Computed values

Compound	Symmetry	Case	Functional	Average DOS within approximately ±0.4 eV of the Fermi level [states/eV per atom]
TiPdGe	P31m	neutral germanium vacancy defect (next to 3 Pd and 6 Ti), 27-atom cell	DFT-r2SCAN	0.616
WSTe	P3m1	neutral tungsten vacancy defect (site 1 of 4), 36-atom cell	DFT-r2SCAN	0.217
MgAl3	Cmmm	Pb substituting for Al (next to 8 Al and 4 Mg), 1 in 24	DFT-r2SCAN	0.331
IrRh₄Al₅	P4/m	mercury replacing aluminum (next to 8 Rh), 1 in 15	DFT-r2SCAN	0.229